cubic TiAg2Al (space group Fm-3m) by DFT-r2SCAN -> average DOS within approximately ±0.2 eV of the Fermi level 0.495 states/eV per atom, average band velocity magnitude at EF 4.499 10⁵ m/s
Zr2Si (space group I4/mcm), on the lattice of Zr2Ge by DFT-r2SCAN -> average DOS within approximately ±0.2 eV of the Fermi level 0.475 states/eV per atom
SrRuRhAs2 (space group I-4m2) by WC -> average DOS within approximately ±0.2 eV of the Fermi level 0.389 states/eV per atom
hexagonal Ta4VN5 (space group P-6m2) by vdW-DF-cx -> average DOS within approximately ±0.2 eV of the Fermi level 0.057 states/eV per atom
cubic IrRhCdGa (space group F-43m) by DFT-PBEsol -> average DOS within approximately ±0.2 eV of the Fermi level 0.311 states/eV per atom, average band velocity magnitude at EF 7.314 10⁵ m/s
hexagonal palladium monotelluride by HISS -> average DOS within approximately ±0.2 eV of the Fermi level 0.414 states/eV per atom, average band velocity magnitude at EF 7.168 10⁵ m/s
tetragonal TiNb2Ru3 (space group P4/mmm) by MS-PBEl -> average DOS within approximately ±0.2 eV of the Fermi level 0.949 states/eV per atom
LuPt2Si2 (space group I4/mmm) by DFT-HSE06 -> average DOS within approximately ±0.2 eV of the Fermi level 0.419 states/eV per atom
orthorhombic In2Al2NAs3 (space group Amm2) by DFT-r2SCAN -> average DOS within approximately ±0.2 eV of the Fermi level 0.096 states/eV per atom
YbHgSn (space group P63mc), -1% biaxial strain in the (0001) plane by DFT-HSE06 (remark: doubtful) -> average DOS within approximately ±0.2 eV of the Fermi level 0.109 states/eV per atom
trigonal Ta2Fe (space group P-3m1), 2.5 GPa by HSEsol -> average DOS within approximately ±0.2 eV of the Fermi level 0.270 states/eV per atom
orthorhombic tungsten diphosphide (space group Cmc2_1), +2% isotropic strain within the (100) plane by mTASK -> average DOS within approximately ±0.2 eV of the Fermi level 0.144 states/eV per atom
W-phase MgYZn2 by HISS -> average DOS within approximately ±0.2 eV of the Fermi level 0.310 states/eV per atom, average band velocity magnitude at EF 8.699 10⁵ m/s
LiMgPtAs (space group F-43m), on the lattice of LiMgPtSb by rev-vdW-DF2 -> average DOS within approximately ±0.2 eV of the Fermi level 0.195 states/eV per atom, average band velocity magnitude at EF 5.929 10⁵ m/s
Sr2Cu2CdO2S2 (space group I4/mmm), on the lattice of Sr2Cu2ZnO2S2 by DFT-PBEsol -> average DOS within approximately ±0.2 eV of the Fermi level 0.064 states/eV per atom
orthorhombic IrPt3 (space group Cmmm) by DFT-HSE06 -> average DOS within approximately ±0.2 eV of the Fermi level 1.020 states/eV per atom, average band velocity magnitude at EF 4.352 10⁵ m/s